- bulk FeCl2 (C2/m), etch reaction FeCl2(s) + 2 CH4(g) → Fe(CH3)2(g) + 2 HCl(g): rev-vdW-DF2//r2SCAN+rVV10 (remark: only r2SCAN+rVV10 has a lab check's verdict) overall reaction energy per atom removed 5.96 eV
- amorphous In-Ga-Zn oxide (In:Ga:Zn = 1:3:2), O atom (neighbours Zn at 1.93 Å (which has 5 O), Ga at 1.94 Å (3 O), Zn at 2.10 Å (4 O), Zn at 2.10 Å (4 O); 3.27 Å from the defect) at an O vacancy (charge 0; the missing O was bonded to 2 Ga and 2 Zn; nearest metals Zn at 1.5 Å, Ga at 1.5 Å, Zn at 2.3 Å, Ga at 2.3 Å and Ga at 3.5 Å): DFT (r2SCAN) (remark: not checked against measurements; a learned potential made the glass; with the core hole its sign may differ) initial-state O 1s binding-energy shift (relative to its element's mean in the defect-free film) -0.09 eV, initial-state O 1s binding-energy shift (relative to the same atom without the defect) -0.39 eV
- the aqueous oxidation of the Si-Si bond of SiH-Si at a corner of a ten-atom cage cut from silicon and capped with H, as on a (111) face (a cluster model of silicon) by peracetic acid with HF, 3 further explicit waters, etchant at 1 mol/L, its parts already together, multistep oxidation: r2SCAN-D4/SMD//B3LYP-D4 (remark: this method missed its lab check) Gibbs energy barrier at 25 °C (largest rise from the reactants or any minimum reached first) 99.7 kJ/mol, log10 of the Eyring rate per bond in s⁻¹ (25 °C, 1 mol/L of preassociated etchant) -4.7
- gaseous PI, name: phosphorus monoiodide: binary-encounter-Bethe (BEB) theory on G0W0 levels//ωB97X-D3(BJ) (remark: this method missed its lab check) peak total electron-impact ionization cross section 9.58 Å²
- polar orthorhombic (Pca21) HfO2 with In on 6.25% of the cation sites and compensating vacancies on 1.56% of the O sites, (111) film at +2% biaxial strain, one quasi-random Hf30In2O63 cell, uniform polarization reversal through the tetragonal structure: DFT (LDA) (remark: the same calculation in r2SCAN+rVV10 missed its lab check; the tetragonal structure is distorted; real films switch at far lower fields) intrinsic coercive field from the path's steepest slope (forward) 13.1 MV/cm, intrinsic coercive field from the path's steepest slope (backward) 15.0 MV/cm
- barium and tungsten co-doped ZrO2, monoclinic P21/c polymorph, 3.12% and 3.12% of cation sites respectively, no applied stress, one SQS realization with cell contents Zr30BaWO64: DFT (PBEsol) mean static permittivity (at fixed strain) 22.2, lowest principal static permittivity (at fixed strain) 18.0, middle principal static permittivity (at fixed strain) 23.3, highest principal static permittivity (at fixed strain) 25.4
- NH2/NH-terminated β-Si3N4(0001) (6.0 and 6.0 nm⁻², respectively), reaction N-H* + N-Ta(NMe2)4* → (N)2Ta(NMe2)3* + HNMe2 (later ligand exchange; following N-H* + Ta(NMe2)5 → N-Ta(NMe2)4* + HNMe2; the grafted Ta is bonded to one NH of the surface), cell area 1.50 nm²: rev-vdW-DF2//r2SCAN+rVV10 (remark: not checked against measurements) reaction energy (to the separated products, at the best site found) 0.52 eV
- amorphous In-Ga oxide (In:Ga = 2:1), O atom (bonded to 2 In and 2 Ga; 3.94 Å from the defect) at interstitial H (charge -1; as H on metal; nearest metals In at 1.7 Å, Ga at 2.6 Å, In at 2.8 Å, In at 3.0 Å and In at 3.4 Å): DFT (r2SCAN) (remark: not checked against measurements; a learned potential made the glass; usually not the lowest form at this charge; includes a lasting rearrangement of the glass; without the cell's charged background, about 0.2 eV higher per unit of positive charge; with the core hole its sign may differ) initial-state O 1s binding-energy shift (relative to its element's mean in the defect-free film) 0.05 eV, initial-state O 1s binding-energy shift (relative to the same atom without the defect) 0.06 eV
- near-interfacial V_O in an amorphous ZrO2/SiO2 bilayer, both layers amorphous, 2.0 Å into the amorphous ZrO2 from interface 2, site bonded to 3 Zr, EF at the VBM of amorphous ZrO2, vs. O2 molecules: HISS (remark: one site in one model; a lower structure may be missing; not checked against measurements) formation energy (charge +2) -4.70 eV
- Ir(C2H4)* → Ir* + C2H4* on the Ir(100) surface: r2SCAN+rVV10//rev-vdW-DF2 (remark: the same calculation in rev-vdW-DF2 missed its lab check; an earlier saddle may be higher) activation barrier from the adsorbed reactant 0.68 eV
- zinc-blende SiC, point defect Co_Si, spin-polarized, total moment 3 μB at charge state 0 and 4 μB at charge state -1, not the lowest-energy structure but a metastable one at charge state 0: hybrid DFT (HSE06) (remark: the spin is unsure; such values missed their lab check) relaxation energy (charge 0, from the geometry of charge -1) 0.27 eV, Huang Rhys factor (charge 0, from the geometry of charge -1) 4.3, effective phonon energy (charge 0, along the 0/-1 configuration coordinate) 53 meV, relaxation energy (charge -1, from the geometry of charge 0) 0.29 eV, Huang Rhys factor (charge -1, from the geometry of charge 0) 4.2, effective phonon energy (charge -1, along the 0/-1 configuration coordinate) 58 meV
- A2 (bcc) W as an ideal crystal, pure uniaxial strain normal to (112) at 0 K, in the smallest cell, which cannot slip: DFT (r2SCAN) (remark: not checked against measurements) ideal tensile strength (the highest normal stress) 51.6 GPa
- pristine Al(111), surface Al atom (bonded to 7 Al, and to F of the adsorbate; 0.1 Å above the adsorbate-free surface's top heavy atom) beside reacted ClF3 (split into Cl (on Al) and 3 × F (on Al)), 0.91 nm⁻² coverage: r2SCAN on r2SCAN+rVV10 geometries (remark: other products may be lower) Bader charge of Al (ground state) 0.62 e, Bader charge of Al (with the core hole, counting its charge) -0.43 e
- (001)-oriented anatase TiO2 after surface hydroxylation (4.7 × 10¹⁴ terminal OH groups/cm²), F atom (bonded to Xe, and to Ti of the surface) of intact adsorbed XeF2, 0.78 nm⁻² coverage: r2SCAN ΔSCF on r2SCAN+rVV10 geometries (remark: not checked against measurements; the real surface's full reconstruction is left out; at best metastable, as a reacted form is lower; less sure, as electrons probably drifted into a level that the hole pulls down) core-level F 1s binding-energy shift (relative to F bonded to Xe in gaseous XeF2) -0.68 eV, final-state (screening) part of the F 1s shift (relative to F bonded to Xe in gaseous XeF2) -1.73 eV
- amorphous SrTiO3, reaction Sr-O + H2 → Sr-H + H-O of one molecule with one Sr-O bond, at one 2.54 Å bond picked for a low transition state, with the attacked Sr bonded to 7 O, and the leaving O to 1 Ti and 3 Sr at angles of 100°, 104° and 146° to the bond: PBE0-D3(BJ) on r2SCAN+rVV10 geometries (remark: barely checked against measurements; a learned potential made the glass; other bonds change too; probably about 0.2 eV too low, to judge by coupled cluster on molecules; the search is unsure in glasses with a metal; reducing the cations instead may be far more favourable; includes the molecule's move from another atom, where it may react more easily; the attacked bond doesn't fully break) activation barrier (from the molecule's lowest state beside the bond) 0.22 eV
- pristine Ta(110), surface Ta atom (bonded to 10 Ta, and to N of the adsorbate; 0.1 Å above the adsorbate-free surface's top heavy atom) beside intact adsorbed aniline, 0.81 nm⁻² coverage: RPBE ΔSCF on r2SCAN+rVV10 geometries (remark: its lab check passed, but had no case like this) core-level Ta 4f7/2 binding energy (from the Fermi level, calibrated to one measured line) 22.14 eV, core-level Ta 4f7/2 binding-energy shift (relative to the substrate's own line) 0.58 eV
- clean AlN(10-10), Si atom (in C5H16NSi2; bonded to N and 2 C, and to N of the surface) of reacted SiMe3(NHSiMe3) (split into C5H16NSi2 (on Al and N) and CH3 (on Al)), 0.59 nm⁻² coverage: r2SCAN ΔSCF on r2SCAN+rVV10 geometries (remark: its lab check passed, but had no case like this; other products may be lower) core-level Si 2p3/2 binding energy (from the vacuum level of the adsorbate-free surface, calibrated to one measured line) 106.26 eV
- a-In–Ga–Zn–O with cation ratio In:Ga:Zn = 3:2:1, Zn atom (bonded to 3 O and 1 H; to 4 O without the defect; 1.62 Å from the defect) at an O vacancy holding one H (charge +1; as H on metal; the missing O was bonded to 1 In, 1 Ga and 2 Zn; nearest metals Ga at 1.9 Å, Zn at 2.3 Å, In at 2.5 Å, Zn at 2.6 Å and Ga at 3.2 Å): DFT (r2SCAN) (remark: such values missed their lab check; a learned potential made the glass; includes a lasting rearrangement of the glass; the sign means little, as η is near 1) quadrupole coupling C_Q of ⁶⁷Zn 18.5 MHz, field-gradient asymmetry η 0.96
- GaSb (F-43m, no. 216), relaxed (111)[11-2] shear, constant hydrostatic P = 8 GPa, stress and strain measured from the pressurized state: DFT (r2SCAN) distance between the Ga-Sb neighbours that the load stretches most (at 17.5% shear strain) 2.581 Å, distance between the Ga-Sb neighbours that the load stretches most (at 21% shear strain) 2.584 Å, distance between the Ga-Sb neighbours that the load stretches most (at 24.5% shear strain) 2.589 Å, distance between the Ga-Sb neighbours that the load stretches most (at 28% shear strain) 2.593 Å
- O interstitial near the amorphous Al2O3/amorphous InGaZnO4 interface, 1.5 Å into the amorphous InGaZnO4 from interface 2, bonded to 1 Al + 1 O at charge 0, bonded to 1 Al + 2 In at charge -2, Fermi level at the VBM of amorphous InGaZnO4, against O2 molecules: DFT (r2SCAN) (remark: one site in one model; not checked against measurements) formation energy (charge 0) 1.03 eV
- α-cristobalite SiO2(101) with 4.9 single silanols per nm², band of the symmetric Si-H stretch of SiH2 bonded to Cl and O (one mode per cell) at the reacting site after the step O-SiMe3* + SiH2Cl2 → O-SiH2Cl* + SiMe3Cl (earlier: SiMe3(NMe2) binds at O-H and loses NMe2 as HNMe2), 1.6 nm² cell: r2SCAN+rVV10 (remark: not checked against measurements; the product may have lower forms) infrared intensity (per cell, field normal to the surface) 20 km/mol
- HfO2 (Pca21), F on O's site next to Sr on Hf's site, in its lowest form at each charge: hybrid DFT (HSE06) (remark: not checked against measurements) change in formation energy at a hydrostatic volume change of -1.5% (charge -3, Fermi level at the valence band top) 341 meV, change in formation energy at a hydrostatic volume change of +1.5% (charge -3, Fermi level at the valence band top) -330 meV, change in formation energy at -2% biaxial strain in the (001) plane (charge -3, Fermi level at the valence band top) 330 meV, change in formation energy at +2% biaxial strain in the (001) plane (charge -3, Fermi level at the valence band top) -460 meV, change in formation energy at -1% strain under uniaxial stress along [100] (charge -3, Fermi level at the valence band top) 24 meV, change in formation energy at +1% strain under uniaxial stress along [100] (charge -3, Fermi level at the valence band top) -34 meV
- amorphous GaZnO_x (Ga/Zn = 2/1), Zn atom (bonded to 5 O at 1.97 to 2.23 Å), undefected host, quenched structure no. 3: r2SCAN with semicore states (remark: such values missed their lab check; a learned potential made the glass) quadrupole coupling C_Q of ⁶⁷Zn -13.0 MHz
- Cp_ad → CHCHCHCHCH_ad reaction on the (111) face of Pt: harmonic transition-state theory on optB88-vdW//rev-vdW-DF2 (remark: the same calculation in rev-vdW-DF2 missed its lab check on barriers) log10 of the forward rate constant in s⁻¹ (200 °C) -2.2, log10 of the forward rate constant in s⁻¹ (300 °C) 0.5, log10 of the forward rate constant in s⁻¹ (400 °C) 2.4, log10 of the backward rate constant in s⁻¹ (300 °C) 3.9
- exposed (100) plane of delta-phase ZnCl2, reaction Zn* + 2 Cl* + Htfac(g) → Zn vacancy + ZnCl(tfac)(g) + HCl(g) (tfac = trifluoroacetylacetonate) at a top Zn atom (originally bonded to 4 Cl), 1.82 nm² supercell: rev-vdW-DF2//r2SCAN+rVV10 (remark: r2SCAN+rVV10 missed its lab check on which materials etch) overall reaction energy per atom removed 2.46 eV
- the gas-phase protolysis WH2(O)Cl2 + H2 → WH3(O)Cl + HCl: r2SCAN-D4//ωB97X-D3(BJ) (ωB97X-V for some structures) (remark: the same calculation in ωB97M-V missed its lab check on activation energies; the saddle lies below the separated products) activation enthalpy at 298 K (from separated reactants, singlet path) 101.3 kJ/mol
- LiF(100), ligand transfer F* + SiI(CH3)3 → I* + SiF(CH3)3, which hands I to a top Li atom (originally bonded to 5 F), 1.18 nm² cell: RPBE//r2SCAN+rVV10 (remark: r2SCAN+rVV10 missed its lab check on barriers; the product has a lower form) overall barrier (largest rise from any state to a later one, desorption included) 1.87 eV
- polar orthorhombic ZrO2 (space group 29) with cation-site Er at 6.25% and compensating O vacancies on 1.56% of the O sublattice, uniform switching with polar-spacer interchange, (111) film, ε_biax = 0%, one quasirandom Zr30Er2O63 cell: DFT (r2SCAN) (remark: the same calculation in r2SCAN+rVV10 missed its lab check; real films switch at far lower fields) intrinsic coercive field from the path's steepest slope (forward) 7.5 MV/cm, intrinsic coercive field from the path's steepest slope (backward) 6.1 MV/cm
- Pt(CH3)2(CO)2 + OH → Pt(CH2)(CH3)(CO)2 + H2O (abstraction, gas phase): PBE0-D3(BJ)//ωB97X-D3(BJ) (remark: the same calculation in ωB97M-V missed its lab check on transition metals' reaction enthalpies) reaction enthalpy at 298 K -83.7 kJ/mol
- uncoated rutile-phase SnO2(110), ordered monolayer of the carboxylic acid C5H10O2 (R-COOH → RCOO* + H*, R = butyl, H* on a surface anion), molecular coverage 2.33 nm⁻², 1 per periodic cell: r2SCAN+rVV10 on rev-vdW-DF2 geometries (remark: not checked against measurements; sensitive to the slab's thickness) reaction energy per molecule (from the uncoated surface and the gas, negative if favourable) -3.23 eV
- beta-Ga2O3 (C2/m, no. 12), point defect Re_Ga, charge +2, spin 1, on the Ga site with 6 O at a mean 2.00 Å, about C1 symmetry, nucleus: Ga with 6 O at 1.90 to 2.19 Å, 3.18 Å from the atom with the most spin: DD-PBE0 on HSE06 geometries (remark: the isotropic part lacks core polarization) isotropic ⁶⁹Ga hyperfine coupling a 43.9 MHz, axial ⁶⁹Ga hyperfine coupling b (A∥ = a + 2b) 1.65 MHz
- perovskite SrTiO3 with 4 Ca for Sr in 8 formula units, one quasi-random cell, (111) film at +2% biaxial strain, space group P1: DFT (PBEsol) (remark: not checked against measurements) mean in-plane stress (positive if tensile) 6.0 GPa